Calculated properties

P4mm PbTiO3(001) ferroelectric capacitor with RuO2-terminated SrRuO3(001) top and bottom electrodes in short circuit, 17 cation planes thick, ending in PbO, cubic perovskite SrRuO3 strained to fit the film, abrupt single-domain model, with La in place of all the outermost cations at its top interface, polarized away from the top interface, reached by spontaneous reversal from the opposite polarity, at the interface that the polarization points away from | r²SCAN+rVV10 (remark: not checked against measurements; the film reconstructed here) | La(film)–Ru(electrode) contacts per unit interface area 26.6 per nm² | shortest La(film)–Ru(electrode) distance 3.42 Å | average length of interfacial contacts between La atoms of the film and Ru atoms of the electrode 3.42 Å | La(film)–Sr(electrode) contacts per unit interface area 6.6 per nm² | shortest La(film)–Sr(electrode) distance 4.09 Å | average length of interfacial contacts between La atoms of the film and Sr atoms of the electrode 4.09 Å